Simulation summary

a-ZnSiWOx (Zn:Si:W = 55:25:20) / DFT (r2SCAN) (remark: a learned potential made the glass) / ε(0) 8.99
a-GaSiWInOx (Ga:Si:W:In = 42:30:20:8) / DFT (r2SCAN) (remark: a learned potential made the glass) / ε(0) 7.49
a-ZnGeWSiOx (Zn:Ge:W:Si = 50:25:20:5) / DFT (r2SCAN) (remark: a learned potential made the glass) / ε(0) 10.6
a-Si-B-Al-Ca-O-N (cation ratio Si:B:Al:Ca = 67:19:8:6, N/(N+O) = 0.55) / DFT (r2SCAN) (remark: a learned potential made the glass) / ε(0) 7.08
amorphous Si26Ag16S58 / DFT (r2SCAN) (remark: a learned potential made the glass) / ε(0) 8.95
a-B-Si-O-N (cation ratio B:Si = 54:46, N/(N+O) = 0.33) / DFT (r2SCAN) (remark: a learned potential made the glass) / ε(0) 4.40
a-Hf-Lu-O-N (cation ratio Hf:Lu = 58:42, N/(N+O) = 0.5) / DFT (r2SCAN) (remark: a learned potential made the glass) / ε(0) 21.2
a-Ge–Si–Se (25 at.% Ge, 11 at.% Si and 64 at.% Se) / DFT (r2SCAN) (remark: a learned potential made the glass) / ε(0) 8.42
a-SiLaGeOx (Si:La:Ge = 52:40:8) / DFT (r2SCAN) (remark: a learned potential made the glass) / ε(0) 11.4
a-In–As–Te (20 at.% In, 12 at.% As and 68 at.% Te) / DFT (r2SCAN) (remark: a learned potential made the glass) / ε(0) 31.0
a-GaSiWOx (Ga:Si:W = 52:28:20) / DFT (r2SCAN) (remark: a learned potential made the glass) / ε(0) 7.55
a-ZnSiWOx (Zn:Si:W = 51:30:19) / DFT (r2SCAN) (remark: a learned potential made the glass) / ε(0) 8.83